First-principles data

Crystal & Symmetry & Case & Theory & Remark & Result & expt. \\
\hline
D024 HfPd3 & P63/mmc & - & PBEsol & without LO-TO splitting & highest zone-center phonon frequency 223 cm-1 & - \\
Kr & Fm-3m & +2% biaxial strain in the (111) plane & HSE06+D3 & - & lattice constant a 6.082 Å; density 2.476 g/cm³; mean distance to the nearest neighbour 4.263 Å; shortest distance from Kr to its first shell of neighbours 4.263 Å; longest distance from Kr to its first shell of neighbours 4.338 Å & unstrained Kr (fcc, Fm-3m): a = 5.721 Å, density = 3.09 g/cm³ \\
PbGe4SiN8 & I-4, No. 82 & - & r2SCAN & - & elastic Debye temperature 534.1 K & - \\
TiSiC2 & Pmm2 & on the lattice of PbSiC2 & LDA & - & density of states within about 0.2 eV of the Fermi level 0.692 states/eV per atom & - \\